DFT results

RPBE predicts that RhAl (CsCl prototype), Σ3 (111)[1-10] symmetric tilt grain boundary, Mo on Rh site (solute concentration at the boundary of 1 atom/0.61 nm²) (remark: not checked against measurements) has a min E_seg vs. substitutional solute in bulk RhAl (E_seg < 0: segregation favored) of -0.51 eV.